Simulation summary

DFT-r2SCAN gives an ordered alloy with N on 1 of 16 C sites in C (Fd-3m) (neutral C15N cell of symmetry R3m, in shear on (111) along [11-2], other stresses relaxed) (remark: the cell distorts with no load, and only one orientation of that was followed) a shear stress (true) at 1.4% applied shear strain of 6.44 GPa, a shear stress (true) at 3.5% applied shear strain of 15.7 GPa, a shear stress (true) at 5.2% applied shear strain of 22.9 GPa, a shear stress (true) at 6.1% applied shear strain of 26.2 GPa, a shear stress (true) at 7% applied shear strain of 29.4 GPa and a shear stress (true) at 8.8% applied shear strain of 34.6 GPa. PBEsol on r2SCAN geometries predicts that Na interstitial at the (111) intrinsic stacking fault in zinc telluride (F-43m) (charge state +1) (remark: not checked against measurements) has a minimum segregation energy over sites in the planar fault, for the side of the polar fault on which the defect has the lower energy, negative if bound to the fault of -0.193 eV.